{"formula": "Cr3Si", "sg": "#223", "case": "Cr-site Na, 1 in every 24 substituted", "xc": "r²SCAN-L", "remark": "doubtful", "DOS near EF (about ±0.4 eV) [states/eV per atom]": 0.715, "spin polarization near the Fermi level [%]": 1.07, "cell spin magnetic moment [μ_B]": 1.227, "highest spin magnetic moment among all atomic sites [μ_B]": 1.161}
{"formula": "Sn4ZrHf2Au4", "sg": "#42", "case": "Sn-site Bi (site 1 of 2), 1 in every 12 substituted", "xc": "HSE06 hybrid DFT", "calculated largest Eg near the Fermi energy [eV]": 0.590, "calculated HOMO-LUMO gap [eV]": 0.000}
{"formula": "CuAgSc4", "sg": "#123", "xc": "DFT (PBEsol)", "elastic tensor component C13 [GPa]": 62.73, "elastic tensor component C33 [GPa]": 94.83, "elastic tensor component C44 [GPa]": 47.39, "highest spin magnetic moment among all atomic sites [μ_B]": 0.277, "Hill-averaged Poisson ratio": 0.309, "polycrystalline P-wave velocity [km s⁻¹]": 4.907}
{"formula": "HgAg2GeS2Te2", "sg": "#42", "case": "(110) slab, 6.0 Å slab", "xc": "DFT (PBEsol)", "mean nearest-neighbour distance [angstrom]": 2.378, "slab thickness d between the centres of the outermost atoms [angstrom]": 5.952, "smallest interatomic separation [angstrom]": 2.179}